DFT results

Formula & Case & Theory & Remark & Result \\
\hline
α-cristobalite SiO2(101) with 4.9 single silanols per nm² & N atom (in C6H18N3Zr; bonded to 2 C and Zr; one of 2 alike) of the adsorbed product of the step O-Zr(NEtMe)3* + NH3 → O-Zr(NH2)(NEtMe)2* + HNEtMe (earlier: Zr(NEtMe)4 binds at O-H and loses NEtMe as HNEtMe), coverage 0.61 per nm² & HSE06 ΔSCF on r²SCAN+rVV10 geometries & not checked against measurements; the product may have lower forms & N 1s core-level shift with respect to N bound to 2 C and Zr in gaseous Zr(NEtMe)4 0.21 eV \\
bare (010) surface of NiSi (space group Pnma, b < a and b < c) & N atom (in C8H24N4Ta; bonded to 2 C and Ta, and to Ni of the surface) of reacted Ta(NMe2)5 (split into C8H24N4Ta (on Ni and Si) and C2H6N (on Ni and Si)), at a coverage of 0.44/nm² & RPBE ΔSCF on r²SCAN+rVV10 geometries & not checked against measurements; the thin slab distorts; the surface is metastable, as it has a lower form; other products may be lower & core-level N 1s binding-energy shift (relative to N bonded to 2 C and Ta in gaseous Ta(NMe2)5, a mean over 5 such atoms, after adding the adsorbate-free surface's work function) 0.97 eV \\
Cl:Si0.5Ge0.5(100)-(2×1) with both atoms of every dimer singly Cl-terminated & N atom (bonded to 3 H, and to Si of the surface; donating 2 H bonds to Cl) of intact adsorbed NH3, at a coverage of 0.82/nm² & HSE06 ΔSCF on r²SCAN+rVV10 geometries & not checked against measurements; one random arrangement of the alloy & EB(N 1s) − EB(N 1s of N bonded to 3 H in gas-phase NH3) 0.14 eV \\
OH-covered β-Ga2O3(010) (terminal hydroxyl density 5.8 nm⁻², bridging hydroxyl density 5.8 nm⁻²) & N atom (in C6H18N3Zr; bonded to 2 C and Zr, and to Ga of the surface) of the adsorbed product of the step O-H* + Zr(NMe2)4 → O-Zr(NMe2)3* + HNMe2, at a coverage of 0.73/nm² & r²SCAN ΔSCF on r²SCAN+rVV10 geometries & not checked against measurements; the product may have lower forms & binding-energy shift of the N 1s photoelectron peak relative to the N site bonded to 2 C and Zr in the gas-phase TDMAZ precursor -0.20 eV; nitrogen 1s binding-energy shift due to initial-state effects, relative to N bonded to 2 C and Zr in an isolated TDMAZr molecule 0.80 eV; final-state contribution to the N 1s core-level shift vs. N bonded to 2 C and Zr in gas-phase Zr(NMe2)4 -1.00 eV \\
hydroxylated bixbyite In2O3(111) surface with 3.4 bridging OH groups per nm² & N atom (in C9H17N2Zr; bonded to 2 C and Zr, and to In of the surface) of the adsorbed product of the step O-H* + ZrCp(NMe2)3 → O-Zr(C5H5)(NMe2)2* + HNMe2, at a coverage of 0.56/nm² & r²SCAN ΔSCF on r²SCAN+rVV10 geometries & not checked against measurements; the product may have lower forms & ΔEB N 1s relative to ZrCp(NMe2)3 in the gas phase, N with 2 C and Zr neighbours, averaged over 3 atoms -0.06 eV; initial-state part of the N 1s shift (relative to N bonded to 2 C and Zr in gaseous ZrCp(NMe2)3, a mean over 3 such atoms) 1.02 eV; final-state (screening) part of the N 1s shift (relative to N bonded to 2 C and Zr in gaseous ZrCp(NMe2)3, a mean over 3 such atoms) -1.08 eV \\
GaN/Si3N4 heterostructure formed on the polar surfaces of GaN & N atom (bonded to 1 H at 1.04 Å, 1 N at 1.52 Å and 2 Si at 1.93 to 1.96 Å; 1.5 Å from the defect's centre; 2.2 Å into the amorphous Si3N4 from the interface at the Ga face (0001) of GaN) at an N dangling bond (backed by two Si and one Ga) (charge +1; 1.4 Å into the amorphous Si3N4 from the interface at the Ga face (0001) of GaN) in a stack & HSE06 ΔSCF & atoms' shifts narrowly missed their lab check; one small model of the interface & N 1s core-level shift (CLS) referenced to the same atom in the defect-free cell 3.30 eV \\
clean a-InGaZnO4 slab & N atom (bonded to 2 C and Ta; one of 3 alike) of intact adsorbed Ta(NMe2)5, at a coverage of 0.86/nm² & r²SCAN ΔSCF on r²SCAN+rVV10 geometries & not checked against measurements; one small patch, and a learned potential made the glass; partly dissociated, with a bond stretched by over 18%; at best metastable, as a reacted form is lower; a bond of the surface opens & N 1s binding energy shift with respect to N bonded to 2 C and Ta in gaseous pentakis(dimethylamido)tantalum, average of 5 such atoms 0.61 eV; initial-state N 1s binding energy shift vs. N bonded to 2 C and Ta in gas-phase Ta(NMe2)5, mean of 5 such atoms 1.51 eV; ΔEFS(N 1s) relative to N bonded to 2 C and Ta in gaseous Ta(NMe2)5, mean over 5 such atoms -0.90 eV \\
β-silicon nitride & (Hf_{Si}–V_{N}) defect complex, charge +3, on the N site with 3 Si at 1.73 Å, atom: N with 2 Si at 1.72 to 1.73 Å and 1 Hf at 1.98 Å, 2.0 Å from the defect & PBEsol ΔSCF on r²SCAN geometries & such values missed their lab check & N 1s binding energy shift with respect to the corresponding site in the pristine bulk 0.83 eV; N 1s BE shift referenced to the mean over N sites in the pristine host 0.92 eV \\